Calculated properties

Q: What does WC give for the Ni_Pd defect (site 4 of 4) in TaPd3 (P21/m) (on 1 of 24 sublattice sites)?
A: The density of states within about 0.4 eV of the Fermi level is 0.446 states/eV per atom.

Task: estimate the rev-vdW-DF2 result for the Bi_Se defect in W2SSeTe2 (P3m1) (on 1 of 4 sublattice sites).
Answer: calculated widest gap near the Fermi level 0.405 eV and calculated gap between filled and empty levels 0.000 eV

Q: What does HSE06 give for the neutral Ru_Ni defect (site 2 of 3) in Nb2Ru3Ni3Al4 (P1) (relative to the pure elements, supercell of 36 atoms) (remark: doubtful: it includes the strain energy of another functional's geometry)?
A: The formation energy is -0.8 eV.

Task: estimate the HSE06 result for the Ag_V defect in zircon-type GdVO4 (on 1 of 6 sublattice sites).
Answer: calculated gap between filled and empty levels 1.485 eV, net spin moment of the cell 44 μB and largest spin moment on one atom 6.952 μB

Task: estimate the r2SCAN result for the Sc_Hf defect in half-Heusler HfRhAs (on 1 of 8 sublattice sites).
Answer: lattice constant a 6.047 Å, mean distance from the doped site to its 4 nearest neighbours 2.652 Å and change in volume per atom 0.115 %

Task: estimate the PBEsol result for FeTaNbO6 (Cm).
Answer: formation energy -2.4 eV/atom

Task: estimate the SG4 result for a (11-20) slab of Cs2KI3 (around 10 Å thick, {110} surface in the parent cubic setting, substitutional Na on the outermost Cs sites).
Answer: electron affinity 2.2 eV

Task: estimate the r2SCAN result for Ba3Mg2Al7 (R-3m).
Answer: lattice constant a 6.016 Å and lattice constant c 28.47 Å

Q: What does MS0 give for a (11-20) slab of Rb2YScS4 (approx. thickness 8 Å, Na instead of the outermost Rb)?
A: The calculated smallest direct gap is 2.912 eV.

Q: What does HSE06 give for the (100) face of CsRbOsO4 (I-4) (13.2 Å thin film)?
A: The electron affinity is 2.5 eV.

Q: What does HSE06 give for ordered Ga0.2Al0.8N (Immm)?
A: The electron effective mass is 0.49 m_e.

Q: What does HSE06 give for the (100) face of Fe3Pt2Ni (C2/m) (19.2 Å thin film) (remark: doubtful: it includes the strain energy of another functional's geometry)?
A: The surface energy is 1.4 J/m2.

Task: estimate the optB88-vdW result for a (001) slab of ScZrBi (slab thickness of about 8 Å, surface indexed in the ordered cell).
Answer: density of states within about 0.2 eV of the Fermi level 0.963 states/eV per atom

Q: What does HSE06 give for the Fe_Zn defect (site 1 of 2) in alpha-Zn3V2O8 (on 1 of 6 sublattice sites)?
A: The substitution energy is -0.4 eV.

Task: estimate the LDA result for Ti4Ru2NiPtBi4 (I-4) (remark: doubtful: it includes the strain energy of another functional's geometry).
Answer: energy of mixing from Ti2RuNiBi2 and Ti2RuPtBi2 in the I-42d structure -1.267 meV/atom

Q: What does HSE06 give for the Al_Cu defect in Bi2CuO4 (I4/mmm) (on 1 of 5 sublattice sites) (remark: doubtful: it includes the strain energy of another functional's geometry)?
A: The substitution energy is -4.6 eV.

Task: estimate the PBEsol result for the (101) surface of V5GaGe2 (I4/mcm) (10.6 Å film).
Answer: density of states within about 0.2 eV of the Fermi level 0.877 states/eV per atom

Q: What does PBEsol give for the (10-10) face of YSc2S3 (P-3m1) (9.6 Å thin film)?
A: The density of states within about 0.2 eV of the Fermi level is 0.640 states/eV per atom.

Q: What does PBEsol give for CaSiN2 (I-42d)?
A: The elastic Debye temperature is 698.2 K.

Q: What does r2SCAN give for the (11-20) face of AgInSe2 (P3m1) (8.6 Å thin film)?
A: The surface energy is 0.2 J/m2.

Task: estimate the SCAN+rVV10 result for the (100) face of Cs2MgBr4 (I4/mmm) (13.4 Å thin film).
Answer: electron affinity 1.8 eV

Q: What does PET-OMat-S (machine-learned potential) give for Y substituting for Lu in Lu2Sn2O7 (Fd-3m) (1 in 8)?
A: The substitution energy is 0.0 eV.

Task: estimate the r2SCAN+D4 result for the (100) face of MgAgCu2 (I-4m2) (3.8 Å thin film).
Answer: surface energy 1.3 J/m2

Q: What does v2-sregTM give for the (110) face of CrTaC2 (P4/mmm) (4.3 Å thin film) (remark: doubtful)?
A: The work function is 3.7 eV.